Simulation summary

Formula; Symmetry; Case; Functional; Remark; Result
bare TiN(100) surface; -; "C atom (bonded to 3 H and Al; one of 2 alike) of intact adsorbed AlMe2(OiPr), coverage 0.86 per nm²"; r2SCAN on r2SCAN+rVV10 geometries; the hole is probably overscreened in this small cell; "q_Bader(C) with the core hole (hole charge included) -1.39 e; number of electrons gained by the adsorbate on core-hole formation from Bader analysis, which overestimates the charge transfer 0.44"
ordered Hf0.5Zr0.5O2; Pc; Ti(Hf), polar orthorhombic phase, Hf and Zr in alternate (001) planes, charge +1, spin 1/2, about C1 symmetry, nucleus: O with 2 Hf at 2.02 to 2.20 Å and 1 Zr at 2.15 Å, 5.08 Å from the atom with the most spin; r2SCAN on HSE06 geometries; "a lower, rearranged state exists; in a test radical the isotropic part was over 25% off the all-electron value"; "isotropic ¹⁷O HFCC -4.09 MHz; axial component of the ¹⁷O hyperfine tensor, (A∥ − A_iso)/2 -3.92 MHz"
HfN; Fm-3m; coherent twin boundary through the cations on (111); RPBE on r2SCAN geometries; not checked against measurements; fault energy per unit area -23.4 mJ/m²
Si-I; -; K(Si), with the pure elements as reservoirs; r2SCAN with HSE06 band edges; "not converged with the cell's size; not checked against measurements"; "formation energy with the Fermi level at midgap 4.72 eV; defect charge state q (E_F at midgap) 0.00 e"
adsorbed Cu monomer on S-modified Ru(0001) (¼ ML S); -; -; transition-state theory on RPBE with r2SCAN+rVV10's prefactor; "not checked against measurements; the added element's arrangement is assumed"; "hopping rate per path in the easiest direction at 25 °C 6.7e+07 s⁻¹; hopping rate per path in the easiest direction at 100 °C 4.8e+08 s⁻¹; hopping rate per path in the easiest direction at 250 °C 4.6e+09 s⁻¹; hopping rate per path in the easiest direction at 400 °C 1.6e+10 s⁻¹"
Ir on Pt's site in free-standing monolayer 1T-PtSe2; -; -; rev-vdW-DF2; such values missed their lab check; "(0/+1) CTL above the VBM -0.25 eV; (0/+1) CTL below the CBM 1.55 eV; (+1/0) transition level referenced to vacuum -6.11 eV; (-1/0) CTL above the VBM 0.52 eV; (-1/0) CTL below the CBM 0.78 eV; (0/-1) transition level referenced to vacuum -5.34 eV"
a-InGaZnO4; -; "O atom (bonded to 2 In and 1 Zn; 2.78 Å from the defect) at interstitial H (charge -1; as H on metal; nearest metals Ga at 1.6 Å, Ga at 2.1 Å, Zn at 3.3 Å, In at 3.3 Å and Ga at 3.3 Å)"; LAK on r2SCAN geometries; "such values missed their lab check; a learned potential made the glass; usually not the lowest form at this charge"; C_Q (e²qQ/h) of ¹⁷O 3.31 MHz
the product complex of the gas-phase ligand exchange TaBr5 + AlCl3 → TaBr4Cl + AlBrCl2; -; singlet; PBE0-D3(BJ)//ωB97X-D3(BJ); not checked against measurements; enthalpy at 298 K with respect to the infinitely separated reactants -100.4 kJ/mol
3R-InSe; -; Br(Se), on the 3a site with 3 In neighbours at a mean 2.65 Å; HSE06 + a hydrogenic model with r2SCAN's band mass; this method missed its lab check; "(0/+1) CTL above the VBM 1.14 eV; (0/+1) CTL below the CBM 0.02 eV"
reaction Al(acac)(CH3)2* → Al(acac)(CH3)* + CH3* on Al/Sc-terminated Al3Sc(111); -; acac: acetylacetonate; harmonic transition-state theory on RPBE//rev-vdW-DF2; the reactant is unbound in this method, so this means little; "log10(k_1/s⁻¹), forward step, T = 200 °C 5.7; log10(k_1/s⁻¹), forward step, T = 300 °C 7.2; log10(k_1/s⁻¹), forward step, T = 400 °C 8.2"
clean Co(0001); -; "reaction [C2H5O]* + Hf(NMe2)4 → NMe2* + [C2H5O]Hf(NMe2)3 (Hf(NMe2)4 = tetrakis(dimethylamido)hafnium) at a full inhibitor layer of ethanol (bound by EtOH → C2H5O* + ½ H2; 5.4 per nm²), 1.47 nm² cell"; optB88-vdW//r2SCAN+rVV10; not checked against measurements; reaction energy with the products still adsorbed, referenced to the separated reactants -0.33 eV
single Cu adatom on Cu(111) with 25% of the surface-layer atoms replaced by Zn; -; -; r2SCAN+rVV10; "not checked against measurements; the added element's arrangement is assumed"; activation energy for adatom hopping along the easiest direction 0.205 eV